Compound	Space group	Case	Functional	Surface energy [J/m²]
Al2GaIn2Sb5	I-4m2, #119	(100) slab, 8.9 Å thick film	DFT-HSE06	0.50